Simulation summary

| Compound | Symmetry | Case | Functional | Result | expt. |
|---|---|---|---|---|---|
| MnCoNi4 | Pmm2, #25 | at 20 GPa | r2SCAN | cell parameter a 2.455 angstrom; unit-cell parameter b 3.399 angstrom; lattice constant c 7.321 angstrom; theoretical density 9.477 g/cm^3; mean nearest-neighbour (NN) spacing 2.400 angstrom; d_min(Mn–first shell) 2.449 angstrom | - |
| Sn2Si2CGe3 | Amm2 | -4.5% uniaxial strain along [001] | r2SCAN | cell parameter a 3.920 angstrom; unit-cell parameter b 8.034 angstrom; lattice constant c 10.76 angstrom; theoretical density 5.132 g/cm^3; mean nearest-neighbour (NN) spacing 2.277 angstrom; d_min(Ge–first shell) 2.337 angstrom | - |
| CaZrN2 | R-3m, #166 | - | r2SCAN | cell parameter a 3.314 angstrom; lattice constant c 16.82 angstrom; theoretical density 4.961 g/cm^3; mean nearest-neighbour (NN) spacing 2.318 angstrom; d_min(Ca–first shell) 2.495 angstrom; maximum first-shell bond length around calcium 2.495 angstrom | - |
| W2Mo | Cmmm | - | r2SCAN | cell parameter a 4.469 angstrom; unit-cell parameter b 13.41 angstrom; lattice constant c 3.165 angstrom; theoretical density 16.23 g/cm^3; mean nearest-neighbour (NN) spacing 2.737 angstrom | - |
| ScNbS4 | P2/c, #13 | - | HSE06 | cell parameter a 5.745 angstrom; unit-cell parameter b 7.114 angstrom; lattice constant c 6.220 angstrom; theoretical density 3.477 g/cm^3; mean nearest-neighbour (NN) spacing 2.413 angstrom; β angle of the conventional unit cell 91.30 ° | - |
| Mg4SeTe3 | I-42m, #121 | +0.8% biaxial strain in the (001) plane | r2SCAN | cell parameter a 6.389 angstrom; lattice constant c 12.51 angstrom; theoretical density 3.636 g/cm^3; mean nearest-neighbour (NN) spacing 2.678 angstrom; d_min(Mg–first shell) 2.607 angstrom; maximum first-shell bond length around magnesium 2.810 angstrom | - |
| zinc telluride | P63mc, #186 | at 4 GPa | HSE06 | cell parameter a 4.238 angstrom; lattice constant c 20.83 angstrom; theoretical density 5.933 g/cm^3; mean nearest-neighbour (NN) spacing 2.597 angstrom; d_min(Te–first shell) 2.596 angstrom; maximum first-shell bond length around tellurium 2.605 angstrom | ZnTe (cubic, F-43m) at ambient pressure: density 5.51 g/cm³ (298 K) |
| YScGe2O7 | C2, #5 | - | HSE06 | cell parameter a 6.794 angstrom; unit-cell parameter b 8.859 angstrom; lattice constant c 4.896 angstrom; theoretical density 4.502 g/cm^3; mean nearest-neighbour (NN) spacing 1.820 angstrom; β angle of the conventional unit cell 101.8 ° | - |
| SiAsS | P-1, #2 | +1.2% uniaxial strain along [100] | HSE06+D3 | cell parameter a 4.459 angstrom; unit-cell parameter b 5.824 angstrom; theoretical density 3.106 g/cm^3; mean nearest-neighbour (NN) spacing 2.226 angstrom; d_min(As–first shell) 2.389 angstrom; maximum first-shell bond length around arsenic 2.467 angstrom | - |
| MoNi5 | P4/mmm, #123 | - | r2SCAN | cell parameter a 2.534 angstrom; theoretical density 9.484 g/cm^3; mean nearest-neighbour (NN) spacing 2.468 angstrom; average distance from Mo to its 12 nearest neighbors 2.608 angstrom | - |
| BaPtWO6 | P312, #149 | - | r2SCAN | cell parameter a 5.294 angstrom; lattice constant c 5.704 angstrom; theoretical density 7.345 g/cm^3; mean nearest-neighbour (NN) spacing 2.022 angstrom | - |
| BaMg2N2 | P-3m1 | at 6 GPa | r2SCAN | cell parameter a 3.596 angstrom; lattice constant c 6.602 angstrom; theoretical density 4.805 g/cm^3; mean nearest-neighbour (NN) spacing 2.286 angstrom; d_min(Mg–first shell) 2.147 angstrom; maximum first-shell bond length around magnesium 2.175 angstrom | - |
| CaMg2Au2 | I4/mmm, #139 | - | r2SCAN | cell parameter a 4.236 angstrom; lattice constant c 12.38 angstrom; theoretical density 7.212 g/cm^3; mean nearest-neighbour (NN) spacing 2.845 angstrom | - |
| K2MgH3F | Immm, #71 | at 4.5 GPa | r2SCAN | cell parameter a 3.805 angstrom; unit-cell parameter b 3.954 angstrom; lattice constant c 12.81 angstrom; theoretical density 2.146 g/cm^3; mean nearest-neighbour (NN) spacing 2.119 angstrom; d_min(F–first shell) 1.977 angstrom | - |
| Mg2Pb2SnS5 | R3m, #160 | at 4 GPa | r2SCAN | cell parameter a 3.887 angstrom; lattice constant c 49.11 angstrom; theoretical density 5.752 g/cm^3; mean nearest-neighbour (NN) spacing 2.720 angstrom; d_min(Pb–first shell) 2.893 angstrom; maximum first-shell bond length around lead 2.923 angstrom | - |
| anti-NiAs-type niobium nitride | - | - | r2SCAN | cell parameter a 2.970 angstrom; lattice constant c 5.580 angstrom; theoretical density 8.331 g/cm^3; mean nearest-neighbour (NN) spacing 2.210 angstrom; d_min(N–first shell) 2.210 angstrom; maximum first-shell bond length around nitrogen 2.210 angstrom | a = 2.97, c = 5.55 Å (δ'); NbN (δ, cubic, Fm-3m): density 8.3 g/cm³ |